PtZr<sub>4</sub>HfS<sub>12</sub> (space group C2/m) | r2SCAN+D3(BJ) | energy of mixing from Zr2PtS6 and HfZr2S6 in the P-31m structure 4.645 meV/atom